First-principles data

At the r²SCAN+U level, InMnAsO6 (P312, #149) shows a net moment of 0.00 μB per atom. According to r²SCAN, TaMgLaO5 (P4/nmm, #129) (remark: without LO-TO splitting) has a top optical phonon of 960 cm⁻¹. At the r²SCAN level, NiNd4Si3O13 (P63, #173) (remark: 4f moments left out; the magnetic order is undecided) shows a largest atomic moment of 1.71 μB, a magnetisation of 0.09 T and a lead of parallel spins over the best other order of 0.0 meV per magnetic atom. At the r²SCAN level, ZrO3 (P21/m, #11) shows a density of 4.88 g/cm³, an energy above competing phases of 209 meV/atom and a cohesive energy of 6.16 eV/atom. At the r²SCAN0 level, HfO2 (Pnma) shows a net moment of 0.00 μB per atom. At the r²SCAN+rVV10 level, Ga2Ag2Te3Se (C2, #5) shows a calculated least direct gap of 0.77 eV. At the r²SCAN+rVV10 level, the AlIn7P8(110) surface (F-43m, #216) shows a surface energy of 0.87 J/m². At the r²SCAN level, Zr2MgN3 (I41/amd, #141) shows a bulk modulus of 233 GPa.